DFT results

Calculations on Ni3Ti-type ZrPt3 (r2SCAN structure) with HSE06 + Boltzmann transport with a constant mean free path (remark: the same calculation in r2SCAN missed its lab check; a component's sign depends on the scattering that is assumed; so anisotropic that a polycrystal's value can lie far from the mean) yield a 295 K ordinary Hall coeff. (low field, B along a, − for electrons, + for holes) of -11.1 ×10⁻¹⁰ m³/C, a low-field ordinary Hall coefficient R_H at 295 K for B ∥ c of 37.1 ×10⁻¹⁰ m³/C and an orientationally averaged weak-field ordinary Hall coefficient at 295 K of 4.98 ×10⁻¹⁰ m³/C. With LAK on r2SCAN geometries, we obtain for an O atom (bonded to 4 In; 3.24 Å from the defect) at interstitial H (charge +1; as a hydroxyl; nearest metals In at 2.6 Å, In at 2.6 Å, In at 2.7 Å, In at 3.1 Å and In at 3.3 Å) in amorphous InGaZnO_x (In/Ga/Zn molar ratio 3/1/2) (remark: such values missed their lab check; a learned potential made the glass) a ¹⁷O quadrupolar coupling constant C_Q of 1.62 MHz. Calculations on a surface O atom (bonded to 2 Hf, and to Ta of the adsorbate; 0.1 Å above the adsorbate-free surface's top heavy atom; one of 2 alike) beside the adsorbed product of the step O-H* + TaCl5 → O-TaCl4* + HCl on (001)-oriented monoclinic HfO2 after surface hydroxylation (7.6 × 10¹⁴ OH/cm² in bridging sites) (coverage 0.95 per nm²) with HSE06 ΔSCF on r2SCAN+rVV10 geometries (remark: its lab check passed, but had no case like this; the product may have lower forms) yield an O 1s BE (vs. E_vac of the adsorbate-free surface, one-point calibration to experiment) of 535.56 eV and a ΔBE(O 1s) vs. the substrate peak of 0.25 eV. With ωB97M-V//ωB97X-D3(BJ), we obtain for the gas-phase ion-pair formation e⁻ + AlH2(NEtMe2) → AlH2⁻ + NEtMe2⁺ + e⁻ (remark: not checked against measurements) an E_th (thermochemical, 0 K) of 7.61 eV. Calculations on the reaction Si-O + CH3OH → Si-OCH3 + H-O of one molecule with one Si-O bond in organosilicate glass (SiCOH) with two methyl groups to three Si (modelled as Si27C18O45H54) (at one 1.62 Å bond picked as typical, with the attacked Si bonded to 3 O and 1 C, and the leaving O to 2 Si at an angle of 150° to the bond) with rev-vdW-DF2 on r2SCAN+rVV10 geometries (remark: not checked against measurements; the glass is a bond-switching model) yield an initial-state energy (molecule next to the bond) referenced to the free gas and the bare glass of -0.35 eV. With DD-RSH-CAM, we obtain for Au on Ge's site in diamond-cubic Ge in Fd-3m (remark: a further charge may be stable; this method missed its lab check) a lowest stable defect charge state of -1 e. Calculations on N_{i} diffusion in RhSi in Pnma, orthorhombic with r2SCAN+rVV10 on rescaled r2SCAN geometries (remark: not checked against measurements) yield an activation energy for migration along [010] neglecting zero-point energy of 0.89 eV and a ZPE-corrected migration barrier in the [010] direction (ZPE from r2SCAN) of 0.86 eV. With r2SCAN+rVV10, we obtain for the reaction SiMe(NMe2)3 → C7H20N3Si* + H* (by C-H scission, on the surface's metal atoms; SiMe(NMe2)3 = tris(dimethylamino)(methyl)silane) on bare TiN(100) (1.16 nm² cell) a Bader charge of the reacting Ti atom at the transition state of 1.82 e, a Bader charge of the reacting C atom at the transition state of 0.07 e and a Bader charge of the reacting H atom at the transition state of -0.23 e. With DFT (r2SCAN), we obtain for the polar Pca2₁ phase of HfO2 with 6.25 cat.% Gd and compensating vacancies on 1.56% of O sites ((001) film at +1% biaxial strain, one quasi-random Hf30Gd2O63 cell) (remark: not checked against measurements) a cell parameter a of 5.320 Å, a unit-cell dimension along the b axis of 5.100 Å and a unit-cell edge c of 5.063 Å. With ωB97X-D3(BJ), we obtain for the transition state of the gas-phase ligand exchange SiCl4 + SiH(CH3)3 → SiHCl3 + SiCl(CH3)3 (singlet path) a bond-breaking Si···Cl distance of 2.36 Å, an order of the breaking silicon-chlorine bond from Mayer analysis of 0.65, a bond-breaking Si···H distance of 1.78 Å, an order of the breaking silicon-hydrogen bond from Mayer analysis of 0.32, a r_Si–H (forming bond) of 1.52 Å and a Mayer bond order between the bond-forming Si and H atoms of 0.61. Calculations on the reaction O-H* + MoCp2H2 → O-MoH2(C5H5)* + CpH (MoCp2H2 = bis(cyclopentadienyl)dihydridomolybdenum) on amorphous TiO2 with 4.1 OH per nm² (1.46 nm² cell) with r2SCAN+rVV10 (remark: not checked against measurements; one patch of a glass that a learned potential made) yield an energy of the adsorbed products relative to the separated reactants of 0.06 eV, an overall energy change of reaction from isolated reactants to isolated products of 0.58 eV, a reaction energy from the separated reactants to the separated products, with the surface annealed of 0.40 eV and a desorption energy E_des of the gas-phase product of 0.52 eV. Calculations on NH3 adsorbed on Ru(0001) precovered with 1.3 dmpd per nm² (1.59 nm² cell, dmpd: 2,4-dimethylpentadienyl) with rev-vdW-DF2 yield a q_Bader(ads) of 0.10 e, an adsorbate-induced work function change of -0.33 eV and a top harmonic vibrational frequency of the adsorbed species of 3428 cm^-1. Calculations on the formation of Br* and H* from HBr* on the Si-terminated (021) plane of C49-type TiSi2 (axis convention a < c < b) with harmonic transition-state theory on rev-vdW-DF2 (remark: this method missed its lab check on barriers) yield a log10(k_f/s⁻¹) at 200 °C of 12.3, a log10(k_f/s⁻¹) at 300 °C of 12.2, a log10(k_f/s⁻¹) at 400 °C of 12.2, a log10(k_rev/s⁻¹) at 300 °C, per site at unit coverages of -2.0 and a log10 of the reactive sticking coefficient at 300 °C of -0.4. With LAK on r2SCAN geometries, we obtain for an O atom (bonded to 1 In and 3 Zn; 2.65 Å from the defect) at interstitial H (charge -1; as a hydroxyl; nearest metals Zn at 2.3 Å, Zn at 2.4 Å, In at 2.5 Å, Zn at 2.8 Å and Zn at 3.1 Å) in amorphous InGaZnO_x (In/Ga/Zn molar ratio 1/1/2) (remark: such values missed their lab check; a learned potential made the glass; metals trap two of the electrons, and in HSE06 such forms are almost never as stable as charge +1) a ¹⁷O quadrupolar coupling constant C_Q of -2.29 MHz. With transition-state theory on optB88-vdW//r2SCAN+rVV10, we obtain for methoxo(methyl)bis(methylcyclopentadienyl)hafnium adsorbed on bare Mo(110) (1.12 nm² cell) (remark: not checked against measurements; crowded by its periodic images; the adsorbed molecule has a nearly broken bond) an Arrhenius activation energy for molecular desorption (250 °C) of 2.47 eV, a common logarithm of k_des in s⁻¹ for the molecularly adsorbed species leaving intact at 150 °C of -8.3, a common logarithm of k_des in s⁻¹ for the molecularly adsorbed species leaving intact at 250 °C of -2.7, a common logarithm of k_des in s⁻¹ for the molecularly adsorbed species leaving intact at 350 °C of 1.1 and a common logarithm of k_des in s⁻¹ for the molecularly adsorbed species leaving intact at 450 °C of 3.8. With PBE0-D3(BJ), we obtain for the gas-phase reaction MgCp(tBu) → MgCp + tBu a Mg-C internuclear distance to the outgoing ligand in the undissociated reactant of 2.115 Å, an overall Wiberg-Mayer bond order between the leaving ligand and the rest of the complex of 0.54, a relaxed force constant of the dissociating bond of 143 N/m, a q_Bader(LG), reactant (LG = leaving group) of -0.74 e and a D_e to unrelaxed fragments of 238 kJ/mol.